Computed values

HISS predicts that beryllium mercury sulfide (BeHg3S4) (I-42m) (-0.5% biaxial strain in the (001) plane) (remark: without LO-TO splitting) has a highest zone-center phonon of 506 cm⁻¹. PBEsol predicts that SrYAu2Cu2 (P-3m1) (remark: without LO-TO splitting) has a highest zone-center phonon of 180 cm⁻¹. MACE-MPA-0 (machine-learned potential) predicts that the Mo-Co compound MoCo5 (Cmmm) (remark: without LO-TO splitting) has a highest zone-center phonon of 216 cm⁻¹. rev-vdW-DF2 gives CdSnSeTe (R-3m) (remark: without LO-TO splitting) a highest zone-center phonon of 143 cm⁻¹. HSE06 predicts that TiNbCN (R3m) (at 7.5 GPa) (remark: without LO-TO splitting) has a highest zone-center phonon of 705 cm⁻¹. HISS gives Ti2PtAl3 (Cmmm) (remark: without LO-TO splitting) a highest zone-center phonon of 373 cm⁻¹. vdW-DF predicts that hafnium molybdate (HfMo2O8) (P-3m1) (remark: doubtful: it relaxed to a cell whose proportions differ from the given one's by over 8%; without LO-TO splitting) has a highest zone-center phonon of 967 cm⁻¹. HSE06 predicts that BaNiZnF6 (P312) (remark: without LO-TO splitting) has a highest zone-center phonon of 443 cm⁻¹.